Computed values

Task: estimate the r2SCAN result for GaBAsSb in Cc (remark: without LO-TO splitting).
Answer: maximum zone-center phonon frequency (no LO-TO splitting) 575 cm^-1

Task: estimate the rVV10 result for Ge3Ga3Sb3SeS2 in P31m (-2% uniaxial strain along [11-20]).
Answer: cell volume per atom 27 Å^3/atom

Task: estimate the r2SCAN+D3(BJ) result for Cs2K2OI2 in I4/mmm.
Answer: harmonic mean of the directional hole effective masses 3.032 m_e

Q: What does mTASK give for BaSrPb4Te6 in C2/m (remark: doubtful)?
A: The harmonic mean of the directional hole effective masses is 0.293 m_e.

Q: What does HISS give for LaZnSi in I41md?
A: The elastic modulus C33 is 192.8 GPa, the elastic modulus C44 is 69.12 GPa, the VRH Poisson's ratio is 0.183, the isotropic aggregate V_P is 5.470 km s⁻¹, the speed of sound (shear waves, polycrystal) is 3.408 km s⁻¹ and the elastic-constant Debye temperature T_D is 396.1 K.

Task: estimate the HSEsol result for VO in P4/nmm (+0.75% shear strain between [100] and [001]) (remark: doubtful: the cell may not be fully relaxed).
Answer: frequency of the lowest Γ-point optical mode (negative values denote imaginary frequencies) 53.80 cm^-1

Task: estimate the HSE06 result for Mg4Sn3GeAs8 in P1.
Answer: calculated smallest direct gap 1.360 eV

Task: estimate the PBEsol result for SrMgTe2 in R-3m.
Answer: cell volume per atom 31 Å^3/atom

Task: estimate the HSE06 result for Al2PAsO8 in Cmmm.
Answer: frequency of the lowest Γ-point optical mode (negative values denote imaginary frequencies) 194.1 cm^-1

Task: estimate the AM05 result for Ni3Ga in Pm-3m.
Answer: cell volume per atom 11 Å^3/atom

Task: estimate the vdW-DF3-opt2 result for TiWInC in P-6m2.
Answer: DOS within ~0.2 eV of E_F 0.500 states/eV per atom

Task: estimate the BEEF-vdW result for Al6P5As in C222.
Answer: harmonic mean of the directional hole effective masses 0.345 m_e